{"compound": "Ta₂WMoP₄", "space_group": "P6̄m2, No. 187", "system": "point defect Nb(Ta), 1 in 8", "method": "GGA-PBEsol", "density of states within about 0.4 eV of the Fermi level [states/eV per atom]": 0.413}
{"compound": "Ca2Zn2Bi3", "space_group": "P-1", "system": "neutral Bi interstitial, 28-atom cell", "method": "r²SCAN", "density of states within about 0.4 eV of the Fermi level [states/eV per atom]": 0.209}
{"compound": "PtV2Te6", "system": "neutral Pt-on-V antisite in a sheet, 27-atom cell", "method": "r²SCAN+D3(BJ)", "density of states within about 0.4 eV of the Fermi level [states/eV per atom]": 0.318, "spin polarisation near the Fermi level [%]": 34.55, "largest spin moment on one atom [μB]": 1.836}
{"compound": "GaAlNAs", "space_group": "Cm, No. 8", "method": "vdW-DF2", "density of states within about 0.4 eV of the Fermi level [states/eV per atom]": 0.073}
{"compound": "Ti4N3", "space_group": "Cmmm", "system": "neutral Ti vacancy (4-fold site), 28-atom cell", "method": "GGA-PBEsol", "density of states within about 0.4 eV of the Fermi level [states/eV per atom]": 0.410}
{"compound": "Zr₅FeSb₃", "space_group": "P6₃/mcm, No. 193", "system": "point defect Bi(Sb), 1 in 12", "method": "BEEF-vdW", "density of states within about 0.4 eV of the Fermi level [states/eV per atom]": 0.708, "spin polarisation near the Fermi level [%]": -2.61}
{"compound": "La₂Ag₃Cu", "space_group": "Pmm2, No. 25", "method": "r²SCAN", "density of states within about 0.4 eV of the Fermi level [states/eV per atom]": 0.706}
{"compound": "RhPtGa₄", "space_group": "P4/mmm, No. 123", "system": "point defect Al(Ga), 1 in 16", "method": "GGA-PBEsol", "density of states within about 0.4 eV of the Fermi level [states/eV per atom]": 0.443}